compound  space group  theory  remark  E_mix (ref. CaTlSeCl and CaTlSCl, both R3m) [meV per atom]
monoclinic Ca3 Cl3 S2 Se1 Tl3  Cm, #8  HSE06  doubtful: it includes the strain energy of another functional's geometry  -0.339
Ca3Tl3Se2SCl3  Cm  rev-vdW-DF2  doubtful: it includes the strain energy of another functional's geometry  -0.137